BeAl2SiN4 in I-42m
functional: r²SCAN
D_calc: 3.25 g/cm³
ΔE vs. competing phases: 50 meV atom⁻¹
cohesion energy: 5.82 eV atom⁻¹

BaSr3Sc2Ga2O10 in P21
functional: r²SCAN
D_calc: 5.04 g/cm³
ΔE vs. competing phases: 5 meV atom⁻¹
cohesion energy: 5.82 eV atom⁻¹

PrCr2Si2C in P4/mmm, no spin
functional: r²SCAN
D_calc: 6.09 g/cm³
N(EF): 0.655 per eV per atom

orthorhombic ZnSnN2 in Pna21
functional: r²SCAN
D_calc: 6.54 g/cm³
ΔE vs. competing phases: -71 meV atom⁻¹
cohesion energy: 3.67 eV atom⁻¹

Cu₆AlTa₇O₂₂ in R3̄, rhombohedral
functional: r²SCAN+U
D_calc: 8.20 g/cm³
ΔE vs. competing phases: 22 meV atom⁻¹

BiScO₃ in R3̄, rhombohedral
functional: vdW-DF-cx
D_calc: 7.32 g/cm³
ΔE vs. competing phases: 72 meV atom⁻¹

Cu₂CdSiTe₄ in I4̄, tetragonal
functional: r²SCAN
D_calc: 5.76 g/cm³
ΔE vs. competing phases: 28 meV atom⁻¹
cohesion energy: 3.04 eV atom⁻¹
experiment: Cu2CdSiTe4 (tetragonal, I-42m): density = 5.8811 g/cm³ (calculated from X-ray cell)

Na4Li2GeSbS2 in P1
functional: vdW-DF3-opt2
D_calc: 2.62 g/cm³
ΔE vs. competing phases: 128 meV atom⁻¹

CsVN2 in Fd-3m
functional: r²SCAN
D_calc: 4.89 g/cm³
ΔE vs. competing phases: -198 meV atom⁻¹
cohesion energy: 4.70 eV atom⁻¹

PbSn₃O₈ in C222, orthorhombic
functional: r²SCAN+rVV10
D_calc: 6.81 g/cm³
ΔE vs. competing phases: 113 meV atom⁻¹
cohesion energy: 4.63 eV atom⁻¹

Pt3S4 in Fmmm
functional: r²SCAN+rVV10
D_calc: 7.16 g/cm³
ΔE vs. competing phases: 312 meV atom⁻¹
cohesion energy: 4.56 eV atom⁻¹
N(EF): 0.45 per eV per atom

Na₃Mg₆Al(PO₄)₆ in R3̄c, rhombohedral
functional: r²SCAN
D_calc: 3.39 g/cm³
ΔE vs. competing phases: 46 meV atom⁻¹
cohesion energy: 5.37 eV atom⁻¹

V₂CrMnSi in Cm, monoclinic
functional: r²SCAN
D_calc: 6.12 g/cm³
ΔE vs. competing phases: 80 meV atom⁻¹
cohesion energy: 4.45 eV atom⁻¹
N(EF): 0.21 per eV per atom

Nb₅Ni₄P₄ in I4/m, tetragonal
functional: r²SCAN+rVV10
D_calc: 7.95 g/cm³
ΔE vs. competing phases: -49 meV atom⁻¹
cohesion energy: 6.15 eV atom⁻¹
N(EF): 0.41 per eV per atom

InGa₃Sb₄ in P4̄3m, cubic
functional: r²SCAN
D_calc: 5.54 g/cm³
ΔE vs. competing phases: 15 meV atom⁻¹
cohesion energy: 2.86 eV atom⁻¹

Rb3MgTiBr9 in P6322
functional: r²SCAN
D_calc: 3.83 g/cm³
ΔE vs. competing phases: 15 meV atom⁻¹
cohesion energy: 3.21 eV atom⁻¹

ScZr₄AlSi₂N in C2/m, monoclinic
functional: PBEsol
D_calc: 5.51 g/cm³
ΔE vs. competing phases: 87 meV atom⁻¹
N(EF): 0.59 per eV per atom

AgCdIn₂ in P4/mmm, tetragonal
functional: r²SCAN
D_calc: 8.46 g/cm³
ΔE vs. competing phases: 85 meV atom⁻¹
cohesion energy: 2.15 eV atom⁻¹
N(EF): 0.32 per eV per atom

In₆Ga in Pbcm, orthorhombic
functional: r²SCAN
D_calc: 7.08 g/cm³
cohesion energy: 2.44 eV atom⁻¹
N(EF): 0.44 per eV per atom

TiO(SeO3) in C2/m
functional: r²SCAN+D4
D_calc: 3.95 g/cm³
ΔE vs. competing phases: 23 meV atom⁻¹

Li₃Y₁₃O₁₀N₆ in R3m, rhombohedral
functional: r²SCAN
D_calc: 5.31 g/cm³
ΔE vs. competing phases: 88 meV atom⁻¹
cohesion energy: 6.29 eV atom⁻¹
N(EF): 0.12 per eV per atom

TaVP₄ in C2/m, monoclinic
functional: r²SCAN
D_calc: 6.64 g/cm³
ΔE vs. competing phases: 23 meV atom⁻¹
cohesion energy: 5.03 eV atom⁻¹
N(EF): 0.07 per eV per atom

Nb6V3O11 in C2
functional: r²SCAN+U
D_calc: 6.26 g/cm³
ΔE vs. competing phases: 17 meV atom⁻¹

Ta2ZnAl5 in P4/mmm
functional: r²SCAN
D_calc: 7.47 g/cm³
ΔE vs. competing phases: 27 meV atom⁻¹
cohesion energy: 4.73 eV atom⁻¹
N(EF): 0.27 per eV per atom

Fe₂Rh in I4/mmm, tetragonal
functional: r²SCAN
D_calc: 9.24 g/cm³
ΔE vs. competing phases: 3 meV atom⁻¹
cohesion energy: 5.12 eV atom⁻¹
N(EF): 0.50 per eV per atom

Zn2GeSiAs4 in I-42m
functional: r²SCAN+rVV10
D_calc: 5.07 g/cm³
ΔE vs. competing phases: 34 meV atom⁻¹
cohesion energy: 3.27 eV atom⁻¹

LaAl₃O₆ in C2/m, monoclinic
functional: r²SCAN
D_calc: 4.45 g/cm³
ΔE vs. competing phases: 89 meV atom⁻¹
cohesion energy: 6.55 eV atom⁻¹

K₂NiZn₆ in P321, trigonal
functional: r²SCAN
D_calc: 3.76 g/cm³
cohesion energy: 1.76 eV atom⁻¹
N(EF): 0.408 per eV per atom

LiLuPt₃Be₁₃ in Imm2, orthorhombic
functional: r²SCAN
D_calc: 8.15 g/cm³
ΔE vs. competing phases: 36 meV atom⁻¹
cohesion energy: 4.49 eV atom⁻¹

BaTc₂B₂ in I4/mmm, tetragonal
functional: PBEsol
D_calc: 6.44 g/cm³
ΔE vs. competing phases: 282 meV atom⁻¹
N(EF): 0.43 per eV per atom

Ga₂TaNb₃O₁₂ in Cmm2, orthorhombic
functional: r²SCAN
D_calc: 6.55 g/cm³
cohesion energy: 6.39 eV atom⁻¹

LiMn₂Te₃ in Imm2, orthorhombic
functional: r²SCAN
D_calc: 4.46 g/cm³
ΔE vs. competing phases: 95 meV atom⁻¹
cohesion energy: 3.08 eV atom⁻¹
N(EF): 0.39 per eV per atom